DFT results

RP-phase Ba₂HfO₄ ((001) film coherently strained by 0% in plane, I4/mmm, undistorted RP cell frame with a ≤ b) was studied in PBEsol on r2SCAN+rVV10 geometries (remark: this method missed its lab check), where its clamped-ion permittivity ε∞,a equals 4.40, its bb component of the electronic dielectric tensor equals 4.40 and its optical-frequency dielectric constant for E ∥ c equals 4.52. One N2 molecule in amorphous SiO2 with one OH group to six Si (modelled as Si36O75H6) (at one cell's bottleneck, centred 0.96 Å from the nearest atom of the undisturbed glass, closest contact N to H 2.12 Å) was studied in r2SCAN+rVV10 (remark: the glass is a bond-switching model; the barrier is only a lower bound for its path), where its jump length across the barrier equals 2.8 angstrom, its Δr_max of the glass atoms (initial to final state of the jump) equals 3.1 angstrom, its ΔE‡ for that one hop from the shallower to the deeper site (coarser settings) equals 0.11 eV and its single-hop migration barrier from the deeper site (coarser settings) equals 0.69 eV.